{"compound": "gas-phase In(CH3)3 + BH3 ligand-exchange product complex before dissociation into InH(CH3)2 and BH2CH3", "system": "total electron spin 0", "method": "ωB97X-D3(BJ)", "B–C separation for the bond created by the reaction [Å]": 1.60, "MBO of the B–C bond that forms in the reaction": 1.15}
{"compound": "o-HfO2", "space_group": "Pca2_1", "system": "vacant Hf site, total magnetic moment 0 μB for q = 0 and 1 μB for q = -1", "method": "DD-r2SCAN", "remark": "the same atoms are lower as another defect; a lower electronic state was found; the carrier changes its orbital on the way; one vibration describes it poorly; such barriers missed their lab check, and real ones can be far lower", "electron capture barrier from Marcus theory (initial charge state 0) [eV]": 0.18, "height of the crossing point above the initial-state minimum in the configuration coordinate diagram, hole capture at q = -1 [eV]": 0.30, "Marcus barrier height for hole trapping at the defect with charge -1 [eV]": 0.19}
{"compound": "amorphous form of InGaZnO4", "system": "O atom (bonded to 2 Ga and 1 Zn; 3.26 Å from the defect) at an O vacancy (charge 0; the missing O was bonded to 1 In and 2 Zn; nearest metals Zn at 1.9 Å, In at 1.9 Å, Zn at 2.3 Å, Ga at 2.8 Å and Ga at 3.0 Å)", "method": "r²SCAN", "remark": "not checked against measurements; a learned potential made the glass; with the core hole its sign may differ", "initial-state O 1s core-level shift (CLS) from the mean O binding energy in the defect-free film [eV]": 0.05, "initial-state contribution to the O 1s binding energy shift, referenced to the same atom with no defect present [eV]": 0.10}
{"compound": "Ta2Co", "space_group": "I4/mcm", "system": "r2SCAN structure", "method": "PBEsol", "mean Fermi velocity vF [×10⁵ m/s]": 3.37}
{"compound": "Cu-Al compound Cu3Al", "space_group": "Pmmn", "system": "Cl in an interstitial position, a < b setting", "method": "r2SCAN + defect scattering theory", "remark": "not checked against measurements; a host atom left its site as it relaxed", "Tr(Δρ0)/(3c) (c → 0) [μΩ cm per at.%]": 15.2, "dilute-limit defect resistivity per at.% for current along a [μΩ cm per at.%]": 11.0, "dρ_0,b/dc (c → 0) [μΩ cm per at.%]": 18.0, "residual resistivity increase per at.% of defects along [001], dilute limit [μΩ cm per at.%]": 16.5}
{"compound": "HfAl", "space_group": "Cmcm", "system": "jump of one host Hf atom into a neighboring Hf vacancy, 4.27 Å jump with fractional vector 0, 0, 1", "method": "LAK + a wind-force scattering model", "remark": "the same calculation in r2SCAN missed its lab check; another atom leaves its site on the way; its sign is often wrong in transition metals", "wind effective valence times resistivity, K, with the current parallel to the atomic jump (negative sign for a wind force along the electron flow) [μΩ·cm]": -404}
{"compound": "unsupported (101) nanosheet comprising 6 cationic layers of t-Hf0.5Zr0.5O2 (P42/nmc)", "system": "indexed on a 3.6 × 3.6 × 5.2 Å cell, Hf and Zr in alternate planes, bare, doped with 2 N for O and 1 O vacancy per 45 Å² cell, dopants in the middle layers", "method": "r2SCAN+rVV10", "remark": "not checked against measurements; the doped film is only metastable", "mean number of cations bound to N": 4, "mean nitrogen bond length ⟨d⟩ [Å]": 2.180, "average Bader charge on the nitrogen atoms [e]": -1.71, "N–N NN distance [Å]": 2.75, "shortest N–vacancy distance d(N–V_O) [Å]": 2.27, "avg. bond-vector change (far from dopants) [Å]": 0.13}
{"compound": "bare Ru(0001)", "system": "reaction Si(OH)(OtBu)3 → Si(OH)(OtBu)2* + OtBu* (Si(OH)(OtBu)3 = tris(tert-butoxy)(hydroxy)silane), 1.01 nm² cell, gas at 10 Pa", "method": "transition-state theory on rev-vdW-DF2//r2SCAN+rVV10", "remark": "this method missed its lab check on sticking probabilities; crowded by its periodic images", "log10 of the surface reaction rate constant relative to the adsorbed state, k in s⁻¹, T = 250 °C": 6.7}
{"compound": "Sr-Pd-In compound SrPdIn", "space_group": "Pnma", "system": "DFT-r2SCAN optimised structure, b0 < a0 < c0", "method": "r2SCAN + Boltzmann transport with a constant mean free path", "remark": "not checked against measurements", "[ρ(B) − ρ(0)]/ρ(0) (orbital, B ⊥ J, mean of three axes, Bλ = 100 T nm) [%]": 3.0, "[ρ(B) − ρ(0)]/ρ(0) (orbital, B ⊥ J, mean of three axes, Bλ = 1000 T nm) [%]": 76, "longitudinal orbital magnetoresistance Δρ/ρ at Bℓ = 100 T nm, averaged over three axes [%]": 1.6, "longitudinal orbital magnetoresistance Δρ/ρ at Bℓ = 1000 T nm, averaged over three axes [%]": 27}
{"compound": "an extra In atom in hydrogenated amorphous silicon, with 10% H", "system": "Fermi level at mid-gap", "method": "PBEsol on r2SCAN geometries", "remark": "not checked against measurements; a learned potential made the glass; the cell was lower at charge 0, which isn't counted; this method may prefer other sites", "energetically favored charge state [e]": 1}
{"compound": "gaseous Hf(vinyl)(OMe)3", "system": "name: trimethoxo(vinyl)hafnium", "method": "PBE0-D3(BJ)//ωB97X-D3(BJ)", "remark": "not checked against measurements", "VIE [eV]": 8.98, "adiabatic ionisation potential (AIP) [eV]": 8.08}
{"compound": "S segregated at the Σ7 (321)[-111] symmetric tilt grain boundary in fcc Ir", "system": "preferred interstitial site, areal solute density 1/0.83 nm⁻²", "method": "r²SCAN", "remark": "this method missed its lab check", "energy change on moving the solute from a substitutional site in bulk Ir to the segregation site [eV]": -0.92}
{"compound": "bare Mo(110) vs. a-SiO2 (4.1 OH/nm²)", "system": "initial uptake of MoOF4 after the inhibitor aniline (100 Pa; a layer with a one-molecule gap in each cell wherever it stays), precursor pressure at the surface 10 Pa", "method": "transition-state theory on r2SCAN+rVV10 (no better than guessing on published processes)", "remark": "this method missed its lab check on sticking probabilities; first steps on ideal surfaces, not a film's selectivity; one patch of a glass that a learned potential made; the slab has a lower form; this approach missed its lab check on selectivity; uptake on Mo(110) may be too high", "log10 of the ratio of the uptake rate on Mo(110) to that on SiO2 at 250 °C": 0.0, "log10 of the ratio of the uptake rate on Mo(110) to that on SiO2 at 400 °C": 0.5, "log10 of the ratio of the uptake rate on Mo(110) to that on SiO2 at 550 °C": 1.1}
{"compound": "gas-phase ion-pair formation e⁻ + OiPr → MeCHO⁺ + CH3⁻ + e⁻", "system": "parent molecule: isopropoxyl radical", "method": "PBE0-D3(BJ)//ωB97X-D3(BJ)", "remark": "not checked against measurements", "minimum energy thermochemically required for the reaction at 0 K [eV]": 10.44}
{"compound": "elementary step *Si2H6 → *SiH3SiH2 + *H on tetragonal-phase MoSi2(110) with mixed Mo/Si termination", "method": "harmonic transition-state theory on optB88-vdW//rev-vdW-DF2", "remark": "the same calculation in rev-vdW-DF2 missed its lab check on barriers; an adsorbate has partly split; it probably has a faster way to split", "log10 of the forward rate constant in s⁻¹ at 200 °C": 5.2, "log10 of the forward rate constant in s⁻¹ at 300 °C": 6.6, "log10 of the forward rate constant in s⁻¹ at 400 °C": 7.6, "lg(k_rev/s⁻¹) at 300 °C, site-normalised, unit coverages": 3.8}
{"compound": "bare Mo(110) surface", "system": "reaction OMe* → H2C=O* + H* (ligand's decomposition on a metal; following MeOH → OMe* + H), A = 1.12 nm² per surface cell", "method": "RPBE//r2SCAN+rVV10", "energy barrier [eV]": 0.98, "reverse activation energy [eV]": 0.66}
{"compound": "clean (110)-oriented RuAl surface", "system": "surface Ru atom (bonded to 6 Al and 4 Ru, and to 3 C of the adsorbate; 0.2 Å above the adsorbate-free surface's top heavy atom) beside reacted MgCp2 (split into C5H5Mg (on Al and Ru) and C5H5 (on Ru)), θ = 1.00 nm⁻²", "method": "r2SCAN+rVV10", "remark": "other products may be lower", "shortest Ru-Al bond distance [Å]": 2.58, "d_max(Ru–Al) [Å]": 2.70, "shortest Ru–Ru bond [Å]": 2.96, "longest Ru–Ru bond length [Å]": 3.10, "closest Ru–C contact distance to the adsorbate [Å]": 2.12, "distance from Ru to its farthest bonded C neighbour in the adsorbate [Å]": 2.34}
{"compound": "4H-SiC", "system": "Be at the C position, k-type C site, M = 2 μB (q = +2), M = 3 μB (q = +1), metastable structure at q = +2", "method": "r²SCAN", "remark": "it has rearranged away from the named sites; one charge is never the lowest (negative U)", "generalised configuration coordinate offset ΔQ between the +2 and +1 charge states [amu^½ Å]": 6.03, "largest single-atom relaxation between charge states +2 and +1 [Å]": 1.81}
{"compound": "gaseous AlH3(PMe3)⁺", "system": "doublet, in loosely held pieces, cation of: trihydrido(trimethylphosphine)aluminium", "method": "ωB97X-D3(BJ)", "shortest d(Al–H) [Å]": 1.582, "distance between Al and P [Å]": 2.412}
{"compound": "single gas-phase pair of neutral O and Sb atoms", "system": "for the lowest-energy unrestricted determinant found", "method": "scalar-relativistic r2SCAN", "expectation value of S² at a separation of 0.5 Å": 3.76, "expectation value of S² at a separation of 0.6 Å": 3.76, "expectation value of S² at a separation of 0.7 Å": 0.76, "expectation value of S² at a separation of 0.8 Å": 0.76, "expectation value of S² at a separation of 0.9 Å": 3.75, "expectation value of S² at a separation of 1 Å": 3.75}
{"compound": "wurtzite-phase Al0.67Sc0.33N(0001) capacitor with SrO-terminated SrMoO3(001) top and bottom electrodes shorted together", "system": "8 cation planes thick, ordered alloy with zigzag chains of the rarer cation, cubic perovskite SrMoO3 strained to fit the film, abrupt single-domain model", "method": "spin-polarized r2SCAN+rVV10 on geometries relaxed without spin", "remark": "the same calculation in HSE06 missed its lab check; an electrode reconstructed; sensitive to spin; carriers spilled into the film in r2SCAN+rVV10, so barriers and fields reflect a pinned band edge, not the interface", "electron barrier Φe at the interface with negative bound polarization charge [eV]": 2.01, "electron Schottky barrier height with polarization pointing toward the interface [eV]": -0.87, "hole injection barrier at the electrode from which the polarization points away [eV]": 0.26, "Φp (P pointing toward the interface) [eV]": 3.13}
{"compound": "amorphous In-Ga-Zn oxide (In:Ga:Zn = 1:3:6)", "system": "O atom (bonded to 2 Ga and 1 Zn at 1.84 to 1.95 Å), defect-free, quenched sample 2", "method": "r2SCAN with semicore states", "remark": "such values missed their lab check; a learned potential made the glass", "¹⁷O quadrupolar coupling constant C_Q [MHz]": 4.76}
{"compound": "zinc-blende BAs", "system": "Zn in an interstitial position", "method": "r2SCAN with HSE06 band edges", "remark": "a lower state may be missing; a further charge may be stable", "highest thermodynamically stable charge state [e]": 2, "lowest thermodynamically stable charge state [e]": 0.00}
{"compound": "bare W(110) versus amorphous Si3N4 with 4.3 NH2 and 4.3 NH per nm²", "system": "initial uptake of HfCl4 after the inhibitor trimethylamine (100 Pa; a layer with a one-molecule gap in each cell wherever it stays), precursor at 10 Pa", "method": "transition-state theory on optB88-vdW//r2SCAN+rVV10 (no better than guessing on published processes)", "remark": "r2SCAN+rVV10 missed its lab check on sticking probabilities; first steps on ideal surfaces, not a film's selectivity; one patch of a glass that a learned potential made; the limits are for a further step that takes 1 s or no time; the slab has a lower form; this approach missed its lab check on selectivity; uptake on Si3N4 may be too high; uptake on W(110) is rough", "lower limit of log10 of the uptake-rate ratio W(110)/Si3N4 at 150 °C": -1.5, "lower limit of log10 of the uptake-rate ratio W(110)/Si3N4 at 250 °C": -4.6, "lower limit of log10 of the uptake-rate ratio W(110)/Si3N4 at 350 °C": -6.7, "upper limit of log10(R_W(110)/R_Si3N4) for uptake at 150 °C": 0.0, "upper limit of log10(R_W(110)/R_Si3N4) for uptake at 250 °C": 0.0, "upper limit of log10(R_W(110)/R_Si3N4) for uptake at 350 °C": 0.0}
{"compound": "SnO2 (P42/mnm) with W on 4.17% of the Sn sites (1.1×10²¹ cm⁻³)", "system": "periodic array of neutral dopants, at the undoped r2SCAN lattice, no spin-orbit coupling", "method": "TASK on r2SCAN geometries", "remark": "not checked against measurements; dopant states pin the Fermi level, so the carrier count is an estimate", "EF − E_CBM [eV]": 0.723}
{"compound": "gaseous HfCl4(C2H4)", "system": "name: tetrachloro(ethylene)hafnium", "method": "binary-encounter-Bethe (BEB) theory on Hartree-Fock orbitals with an ωB97M-V threshold", "remark": "not checked against measurements; Hartree-Fock's electronic state may differ from DFT's", "electron-impact total ionization cross section (TICS) at 12 eV [Å²]": 0.137, "electron-impact total ionization cross section (TICS) at 15 eV [Å²]": 1.84, "electron-impact total ionization cross section (TICS) at 20 eV [Å²]": 6.82, "electron-impact total ionization cross section (TICS) at 30 eV [Å²]": 13.5, "electron-impact total ionization cross section (TICS) at 50 eV [Å²]": 18.9, "electron-impact total ionization cross section (TICS) at 70 eV [Å²]": 20.1}
{"compound": "Si0.5Ge0.5(100)-(2×1):H surface (one H per dimer atom)", "system": "reaction Si-H* + ZrCl4 → Si-ZrCl3* + HCl (ligand exchange on a hydrogen-ended surface), A = 1.22 nm² per surface cell", "method": "transition-state theory on r2SCAN+rVV10", "remark": "not checked against measurements; one random arrangement of the alloy; the products lie above the transition state", "log10(k/s⁻¹) from the adsorbed state at 300 °C": -0.7, "log10(k/s⁻¹) from the adsorbed state at 400 °C": 1.4}
{"compound": "In-Zn-O in the amorphous phase (In:Zn at. ratio 1:3)", "system": "random atom, defectless", "method": "HSE06 ΔSCF on r2SCAN geometries", "remark": "not checked against measurements; a learned potential made the glass", "ΔEB(In 3d) relative to the In average in the defect-free film (mean of 8 sites) [eV]": 0.01, "shift in In 3d core-electron binding energy (ΔCEBE) from the In average of the film without defects, minimum of 8 sites [eV]": -0.27, "highest In 3d core-level shift among 8 sites, relative to the mean In 3d binding energy of the defect-free film [eV]": 0.24, "1-standard-deviation spread of the In 3d XPS chemical shift over 8 sites [eV]": 0.18, "mean In 3d core-level binding-energy shift over the 3 sites bonded to 5 O (relative to the In mean in the defect-free film) [eV]": -0.04, "mean In 3d core-level binding-energy shift over the 5 sites bonded to 6 O (relative to the In mean in the defect-free film) [eV]": 0.04}
{"compound": "F2 on a Ge(100)-(2×1) slab whose dimer atoms each carry one H", "system": "coverage 0.78 per nm², reacted: split into HF (with H from the surface, unbound) and F (on Ge), 1 F-F bond opened", "method": "ωB97M-V//r2SCAN+rVV10", "remark": "not checked against measurements", "adsorption energy of the reacted state relative to the gas-phase molecule (negative if exothermic) [eV]": -6.60}
{"compound": "the gas-phase reaction NiCl2(tmeda) → NiCl(tmeda) + Cl", "system": "tmeda: tetramethylethylenediamine", "method": "PBE0-D3(BJ)", "Ni-Cl bond length to the leaving ligand in the reactant [Å]": 2.202, "sum of Wiberg-Mayer bond orders to the leaving ligand": 0.42, "inverse compliance constant of the breaking bond [N/m]": 150, "Q_Bader(L), L = leaving ligand, reactant geometry [e]": -0.69, "unrelaxed electronic dissociation energy [kJ mol⁻¹]": 446}
{"compound": "RhBr⁺ formation from gas-phase RhClBr (e⁻ + RhClBr → RhBr⁺ + Cl + 2e⁻)", "method": "B2GP-PLYP-D3(BJ)//ωB97X-D3(BJ)", "remark": "not checked against measurements", "minimum energy thermochemically required for the reaction at 0 K [eV]": 11.64}
{"compound": "diamond cubic Si", "space_group": "Fd-3m", "system": "vacancy of Si next to interstitial F, charge 0, spin 1/2, about Cs symmetry, nucleus: Si with 4 Si at 2.35 to 2.36 Å, 3.72 Å from the atom with the most spin", "method": "HSE06", "remark": "the isotropic part lacks core polarization", "²⁹Si isotropic hyperfine coupling constant [MHz]": -38.1, "anisotropic ²⁹Si hyperfine constant b (A∥ = a + 2b) [MHz]": -4.52}